AgCuZnSnTe4 (I-4)
functional: HSE06+D3
mean atomic volume: 28.9 Å³/atom